Crystal & Method & E_TS − E_IS, with the adsorbed reactant as initial state [eV] & E_TS − E(gas-phase reactant) [eV] \\
\hline
the reaction CpH* → (Cp)* + H* on Ir(100) & RPBE//rev-vdW-DF2 & 0.40 & -1.20 \\